DFT results

## amorphous InGaZnO4 of low density (4.75 g/cm³), O vacancy (charge +1; the missing O was bonded to 1 In and 1 Ga; nearest metals Ga at 1.9 Å, In at 1.9 Å, In at 3.2 Å, Zn at 3.5 Å and Zn at 3.9 Å)
LAK on r2SCAN geometries results
remark: not checked against measurements; a learned potential made the glass; this form is never the stable one in HSE06
overall ESR hyperfine broadening from In, Ga and H nuclei (standard deviation σ): 153.5 mT
root-mean-square width of the entire electron spin resonance spectrum arising from indium, gallium and hydrogen hyperfine interactions (neglecting the nucleus that broadens it most): 39.5 mT
spin participation number divided by the number of atoms in the cell (N ≈ 170): 0.051

## one H2O inserted into the amorphous Ga₂O₃ network as either an intact molecule or a pair of hydroxyls, charge 0, as a whole molecule, with O bonded to Ga at 2.20 Å
r2SCAN meta-GGA results
remark: a learned potential made the glass
highest harmonic frequency from a partial Hessian of the defect atoms only: 3669 1/cm
Bader charge on that O atom: -1.26 e

## O vacancy with added F near the interface of Al2O3 on Al0.25Ga0.75N(0001), Ga-face (0001) Al₀.₂₅Ga₀.₇₅N/a-Al₂O₃ interface 1, 0.8 Å into the Al₂O₃
HISS results
remark: one site in one model; shallow levels aren't counted
charge state stable throughout the band gap of Al₀.₂₅Ga₀.₇₅N: 1 e

## a-Si₂N₂O with mixed termination (1.7 NH₂ + 3.4 OH + 3.4 NH per nm²), reaction O-H* + AsH3 → O-AsH2* + H2, 1.18 nm² supercell
HSE06-D3(BJ)//r2SCAN+rVV10 results
remark: not checked against measurements; its edge-sharing tetrahedra may be unusually reactive; one patch of a glass that a learned potential made; the slab has a lower form
adsorbed-product state energy with respect to the isolated reactants: 0.32 eV
net reaction energy with reactants and products at infinite separation: 0.38 eV
annealed-surface reaction energy, separated reactants to separated products: 0.26 eV
energy cost of desorbing the volatile by-product: 0.06 eV

## Σ39 (752)[-111] symmetric tilt grain boundary in bcc Ta
r2SCAN meta-GGA results
min. Ta-Ta interatomic distance, d_min: 2.62 Å

## B20 AlPd, DFT-r2SCAN optimised crystal structure
HSE06 hybrid DFT results
resistivity–mean free path product, constant-λ approximation: 18.2 ×10⁻¹⁶ Ω m²

## amorphous In-Ga-Zn-O (In:Ga:Zn = 1:1:4), O atom (bonded to 1 In, 1 Ga and 2 Zn; 3.74 Å from the defect) at interstitial H (charge -1; as a hydroxyl; nearest metals Zn at 2.4 Å, Zn at 2.5 Å, Ga at 2.5 Å, Ga at 2.8 Å and In at 3.2 Å)
r2SCAN meta-GGA results
remark: not checked against measurements; a learned potential made the glass; it may ionize in a larger cell; metals trap two of the electrons, and in HSE06 such forms are almost never as stable as charge +1; includes a lasting rearrangement of the glass; without the cell's charged background, about 0.2 eV higher per unit of positive charge; with the core hole its sign may differ
initial-state O 1s core-level shift (CLS) from the mean O binding energy in the defect-free film: 0.15 eV
initial-state ΔBE(O 1s) vs. the same atom without the defect: 0.04 eV

## gas-phase dissociative ionization e⁻ + AlH2(OiPr) → AlH2⁺ + OiPr + 2 e⁻
ωB97M-V//ωB97X-D3(BJ) results
remark: not checked against measurements
thermochemical threshold at 0 K: 12.01 eV

## gaseous tris(dimethylamido)aluminium dimer ([Al(NMe2)3]2), N atom (bonded to 2 C and Al; one of 4 alike), one molecule in free space
r2SCAN ΔSCF on r2SCAN+rVV10 geometries results
remark: its lab check passed, but lacked some of these elements
binding energy E_b of the nitrogen 1s level with respect to the vacuum level on a scale anchored to one measured peak: 402.97 eV
N 1s binding energy shift relative to N bonded to 3 H in gas-phase NH₃: -2.55 eV
initial-state contribution to the N 1s core-level shift relative to N bonded to 3 H in gas-phase NH₃: -0.73 eV
final-state contribution to the N 1s core-level shift relative to N bonded to 3 H in gas-phase NH₃: -1.82 eV

## α-cristobalite SiO2(101) with 4.9 single silanols per nm², O atom (in a molecule with no bond to the surface; bonded to C; accepting 2 H bonds from O) of intact adsorbed HCOOH, coverage 0.61 per nm²
HSE06 ΔSCF on r2SCAN+rVV10 geometries results
remark: its lab check passed, but had no case like this
binding energy E_b of the oxygen 1s level with respect to the vacuum level of the surface without adsorbates (calibrated to one measured line): 538.71 eV
O 1s CLS relative to the substrate component: 0.76 eV

## an O vacancy near the interface of amorphous Al2O3 on amorphous InGaZnO4, 2.0 Å into the amorphous Al2O3 from interface 2, total charge +2, reaction: H in the O vacancy + H on a nearby anion → the vacancy + H2
HSE06 + transition-state theory with a kT/h prefactor results
remark: one path at one site in one model; may include a change elsewhere in the stack; not checked against measurements
log10 of the reverse-reaction rate per second with zero-point vibrational energy correction, 125 °C: 2.8
log10 of the reverse-reaction rate per second with zero-point vibrational energy correction, 400 °C: 7.2

## a-Si₃N₄ with 4.3 NH₂/nm² and 4.3 NH/nm², reaction [C5H9O2]* + Ru(tmm)(CO)3 → [C5H9O2]Ru(tmm)(CO)2* + CO (Ru(tmm)(CO)3 = tricarbonyl(trimethylenemethane)ruthenium) at a full inhibitor layer of pivalic acid (bound by tBuCOOH + NH2* → C5H9O2* + NH3; 3.4 per nm²), less one molecule per cell,, 1.16 nm² supercell, gas pressure 10 Pa
transition-state theory on optB88-vdW//r2SCAN+rVV10 results
remark: not checked against measurements; its edge-sharing tetrahedra may be unusually reactive; one patch of a glass that a learned potential made; the slab has a lower form; with estimated vibrations
log10 of the net rate per site in s⁻¹ at 150 °C, for this reaction in the absence of competing ones: -11.1
log10 of the net rate per site in s⁻¹ at 250 °C, for this reaction in the absence of competing ones: -9.0
log10 of the net rate per site in s⁻¹ at 350 °C, for this reaction in the absence of competing ones: -7.6

## gas-phase dissociation AsH2(SMe)⁻ → AsH2⁻ + SMe
ωB97M-V//ωB97X-D3(BJ) results
remark: not checked against measurements
reaction energy for dissociation at 0 K: 1.30 eV

## unsupported 6-cation-layer (100) slab cleaved from ferroelectric o-ZrO₂ (Pca21), polar axis along c, under +1.5% biaxial strain, clean surfaces
HSE06 on r2SCAN+rVV10 geometries results
remark: not checked against measurements; it may have no barrier to the lower form; only metastable; the k-mesh can miss a band edge
ionization energy averaged over both surfaces: 8.13 eV
average electron affinity (EA) of the top and bottom surfaces: 3.14 eV
calculated energy gap (counting any surface states): 4.99 eV

## a-AlN, reaction Al-N + H2 → Al-H + H-N of one molecule with one Al-N bond, for the bond that gave the lowest TS in the search
rev-vdW-DF2 on r2SCAN+rVV10 geometries results
remark: barely checked against measurements; a learned potential made the glass; probably about 0.2 eV too low, to judge by coupled cluster on molecules; the search is unsure in glasses with a metal; the molecule may have easier ways to react
transition-state energy above the molecule's lowest state beside the bond: 0.40 eV

## SiO₂ on unstrained Si₀.₂₅Ge₀.₇₅(001), Ge atom (bonded to 1 H at 1.53 Å, 2 Si at 2.37 to 2.43 Å and 1 Ge at 2.45 Å; 1.4 Å into the Si0.25Ge0.75 from the interface) in a stack
r2SCAN ΔSCF on HSE06 geometries results
remark: atoms' shifts narrowly missed their lab check; one small model of the interface; the alloy is an ordered stand-in
Ge 2p CLS vs. mean BE inside Si₀.₂₅Ge₀.₇₅: -0.13 eV

## metathesis reaction HfI₄ + Si₂H₆ → HfHI₃ + SiH₃SiH₂I in the gas phase
ωB97X-D3(BJ) results
length of the newly formed Hf–H bond in the first product: 1.82 Å
Mayer bond order of the new Hf-H bond in the first product: 0.99
Hirshfeld atomic charge of hafnium in product 1: 0.46 e
length of the newly formed Si–I bond in the second product: 2.43 Å
Mayer bond order of the new Si-I bond in the second product: 1.12
Hirshfeld (stockholder) charge on the reaction-centre Si of the second product: 0.19 e

## hydrolysis of the Si–C bond of SiF₃-CH₃ (a low-k organosilicate cluster model) in aqueous solution, associative reaction in pure water with 2 more waters included explicitly
ωB97M-V/C-PCM//B3LYP-D4 results
remark: this method missed its lab check
Gibbs free energy change from the separated reactants to the product complex at 25 °C: -63.8 kJ/mol

## wurtzite-type GaN with zinc substituted on 8.33% and tantalum on 4.17% of the cation sites, stress-free, Ga₄₂Zn₄Ta₂N₄₈ SQS supercell, one configuration, monodomain
r2SCAN meta-GGA results
remark: the same calculation in r2SCAN+rVV10 missed its lab check
piezoelectric charge coefficient (d33): 2.9 pm/V
piezoelectric charge coefficient (d31): -1.4 pm/V
piezoelectric charge coefficient (d15): -2.9 pm/V
d33,f of a substrate-clamped film along the c axis: 2.16 pm/V

## clean CoSi₂(111) with the surface stacking sequence Si/Co/Si, C atom (bonded to 3 H and Si; one of 2 alike) of intact adsorbed SiMe2(NMe2)2, adsorption density 0.91 nm⁻²
PBEsol ΔSCF on r2SCAN+rVV10 geometries results
remark: its lab check passed, but had no case like this; the hole is probably overscreened in this small cell
C 1s core-electron binding energy (CEBE) from E_F on a scale anchored to one measured line: 284.95 eV

## inward diffusion of P at the Ir(111) surface, 1.7 P atoms/nm², from its most stable site on the surface to that 2.15 to 4.3 Å deep
BEEF-vdW + harmonic transition-state theory on rescaled rev-vdW-DF2 geometries and vibrations results
remark: not checked against measurements; the saddle leads to a state with a displaced host atom
log10 k (k in s⁻¹) at 200 °C: -41.3
log10 k (k in s⁻¹) at 300 °C: -31.9
log10 k (k in s⁻¹) at 400 °C: -25.3

## elementary step CHCHCHO* + * → CCHCHO* + H* on Cu(111)
optB88-vdW//rev-vdW-DF2 results
remark: the same calculation in rev-vdW-DF2 missed its lab check
transition-state energy relative to the adsorbed reactant: 1.05 eV

## the gas-phase reaction WCl5 + Si(CH3)(OSiH3)3 → W(CH3)Cl4 + SiCl(OSiH3)3, second reactant: a molecular model of a methyl; surface modeled: a low-k organosilicate
transition-state theory with Eckart tunneling on PW6B95-D3(BJ)//ωB97X-D3(BJ) results
remark: not checked against measurements; strong spin-orbit coupling is left out
log10(k_∞/cm³ molecule⁻¹ s⁻¹) at 100 °C: -36.4
log10(k_∞/cm³ molecule⁻¹ s⁻¹) at 200 °C: -32.2
log10(k_∞/cm³ molecule⁻¹ s⁻¹) at 300 °C: -29.4
log10(k_∞/cm³ molecule⁻¹ s⁻¹) at 400 °C: -27.4

## MnP-type SnPd, geometry optimized at the r²SCAN level, axis convention b < a < c
r2SCAN with spin–orbit coupling results
average carrier speed at the Fermi level: 9.37 ×10⁵ m/s

## H-covered Si(111) with one adatom bound to each topmost Si, etch step (*Si)GeCl3 + HCl(g) → *SiH + GeCl4(g) (HCl breaking the last Ge-Si back bond), 1.15 nm² surface cell
HSE06-D3(BJ)//r2SCAN+rVV10 results
remark: r2SCAN+rVV10 missed its lab check on barriers
energy barrier from the adsorbed reactants to the transition state: 2.56 eV
transition-state energy relative to the separated reactants: 2.30 eV
reverse barrier height measured from the adsorbed product state: 2.27 eV
largest forward energy span between any two states of the reaction profile, including desorption: 2.56 eV

## dissociative ionization of gas-phase NbCl₅(NH₃) by electron impact to give NbCl₄(NH₃)⁺ + Cl + 2e⁻
ωB97M-V//ωB97X-D3(BJ) results
remark: not checked against measurements
thermochemical threshold at 0 K: 10.31 eV

## elementary step AlCl₂* + * → AlCl* + Cl* on Ru(0001)
rev-vdW-DF2 results
remark: this method missed its lab check
transition-state energy relative to the adsorbed reactant: 0.05 eV

## 4H-SiC (P63mc), Be on C's site, on the quasi-cubic site of C, net spin 1 μB at charge +3 and 0 μB at charge +2
HSE06 hybrid DFT results
remark: it has rearranged away from the named sites; such energies were too low in their lab check
classical (Franck-Condon) emission energy for radiative electron capture at charge +3: 1.67 eV
Franck-Condon photoionization energy for electron release from charge +2: 3.01 eV
vertical luminescence energy for valence-band hole capture, initial defect charge +2: 0.13 eV
vertical optical transition energy for hole ionization at q = +3: 1.47 eV

## gas-phase dissociation RuCpCl(CO)2 → RuCpCl(CO) + CO
r2SCAN-D4//ωB97X-D3(BJ) results
remark: not checked against measurements
BDE at 0 K: 1.78 eV

## the gas-phase dissociative electron attachment e⁻ + GeH2Br → GeHBr⁻ + H
B2GP-PLYP-D3(BJ)//ωB97X-D3(BJ) results
remark: not checked against measurements
thermochemical threshold at 0 K: 0.52 eV

## a-InGaZnO (In:Ga:Zn = 5:1:3) with one O atom replaced by Cl, mean across sites
r2SCAN meta-GGA results
remark: a learned potential made the glass; not checked against measurements; the sites that gave a value needn't be typical
energy change on filling the oxygen vacancy from ½Cl₂ (charge 0 before and +1 after, Fermi level at the conduction band edge, negative if favourable): -1.93 eV
energy change on filling the oxygen vacancy from ½Cl₂ (charge +2 before and +1 after, Fermi level at the conduction band edge, negative if favourable): -1.00 eV

## Si₂₈B₆P₄O₇₅ model of BPSG with three B and two P for every 14 Si, one CH4 molecule, most favorable site in one cell, center to nearest glass atom 2.91 Å before insertion, shortest contact after insertion 2.40 Å for H–O
PBE0-D3(BJ) on r2SCAN+rVV10 geometries results
remark: not checked against measurements; the glass is a bond-switching model
solution energy (relative to the free gas, negative if bound): -0.29 eV